Computed values

LaCoPtSi2 (P4/nmm) by HSE03 -> density of states within about 0.2 eV of the Fermi level 0.439 states/eV per atom, spin polarisation near the Fermi level -7.15 %, largest spin moment on one atom 1.075 μB
ZrIrNiSn (R3m, No. 160), uniaxially strained by +2.4% along [11-20] by PBEsol -> density of states within about 0.2 eV of the Fermi level 0.796 states/eV per atom, mean Fermi velocity 2.942 10⁵ m/s, energy relative to the unstrained cell 1.683 meV/atom, uniaxial stress, positive in tension 1.461 GPa